First-principles data

compound; space group; system; theory; In-P bond length (most elongated bond of this type) under a tensile strain of 0% [Å]; In-P bond length (most elongated bond of this type) under a tensile strain of 1% [Å]; In-P bond length (most elongated bond of this type) under a tensile strain of 2.5% [Å]; In-P bond length (most elongated bond of this type) under a tensile strain of 5% [Å]; In-P bond length (most elongated bond of this type) under a tensile strain of 7.5% [Å]; In-P bond length (most elongated bond of this type) under a tensile strain of 10% [Å]
InP; F-43m; ordered alloy with Sc on 1 of 8 In sites, neutral In7ScP8 cell of symmetry F-43m, in tension along [111], other stresses relaxed; r²SCAN; 2.564; 2.576; 2.597; 2.636; 2.684; 2.740